DFT results

Q: What does r2SCAN give for Ba2Rh3IrSb4 (space group P-4m2, No. 115)?
A: The electrons per atom (filled shells, Sb 5s) is 1.6, the band centre from the Fermi level (filled shells, Sb 5s) is -9.92 eV, the electrons per atom (filled shells, Sb 5p) is 3.5 and the band centre from the Fermi level (filled shells, Sb 5p) is -3.60 eV.

Task: estimate the r2SCAN result for FrRb2Au3 (space group P4/mmm).
Answer: hole mass (in the ab plane) 0.23 m_e and hole mass (along c) 0.22 m_e